DFT results

Calculations on double perovskite OsMgBa₂O₆ (3 GPa) with PET-OMat-S (machine-learned potential) yield a mean atomic volume of 13.3 Å³ per atom. With LDA, we obtain for PdPt5 (P-6m2) a mean atomic volume of 14.8 Å³ per atom. Calculations on ReLa₃O₈ (Cmcm, no. 63) (strained +3.38% in shear between [010] and [100]) with GGA-PBEsol yield an E_strained − E_unstrained of 3.599 meV/atom and a shear stress component of 2.470 GPa. Calculations on AlNi₃Pd₃Fe (P4̄m2, no. 115) with GGA-PBE yield a density of states within about 0.2 eV of the Fermi energy of 0.733 states/eV per atom, a spin polarization around the Fermi energy of -42.94 % and a maximum atom-resolved spin moment of 3.150 μ_B. Calculations on Sc2Ga2SiO8 (C2/m) with GGA-PBE yield a mean atomic volume of 11.9 Å³ per atom. With GGA-PBE, we obtain for Ni₂Al₂WTi (Imm2, no. 44) a mean atomic volume of 13.5 Å³ per atom. Calculations on ZnV₂LiO₆ (R3, no. 146) with PBE+U yield a mean atomic volume of 10.3 Å³ per atom. With PET-OMat-S (machine-learned potential), we obtain for hawleyite (cadmium sulfide) a relative energy E_rel vs. the R3m (form 1) polymorph of 0.63 meV/atom. With r²SCAN, we obtain for ordered PbS₀.₂₅Se₀.₅Te₀.₂₅ (Pmm2, no. 25) an electron band mass of 0.17 mₑ. With r²SCAN, we obtain for Cs₆OCl₄ (R3̄c, no. 167) (uniaxially strained by +1% along [0001]) a calculated lowest direct bandgap of 2.523 eV. Calculations on NaCl-type rubidium hydride with GGA-PBE (remark: doubtful: the differences between the cells may be largely numerical noise or rounding) yield an electron band mass of 0.48 mₑ. With SevenNet-0 (machine-learned potential), we obtain for SrAu2Se4 (I41/a) an incompressibility of 37 GPa. Calculations on TaTiC (P3m1, no. 156) with WC yield a density of states within about 0.2 eV of the Fermi energy of 0.980 states/eV per atom and a mean Fermi velocity ⟨vF⟩ of 2.647 10⁵ m/s. Calculations on brookite titanium dioxide (biaxially strained by -4.5% in the (001) plane, cell otherwise fixed) with rigid-ion Morse (force field) yield an E_strained − E_unstrained of 74.48 meV/atom and a mean in-plane stress (negative in compression) of -27.02 GPa. With BLYP, we obtain for VTaO₅ (P2/m, no. 10) (10 GPa) a direction-averaged hole mass mh (harmonic mean) of 1.865 mₑ. With GGA-PBE, we obtain for rock-salt hafnium carbide an a-axis lattice constant of 4.647 angstrom, a crystal density of 12.61 g cm⁻³ and a mean distance to the closest neighbouring atom of 2.324 angstrom. In experiments on it, a = 4.638 Å (fcc) and the density is 12.7 g/cm³ (ceramic, 298 K).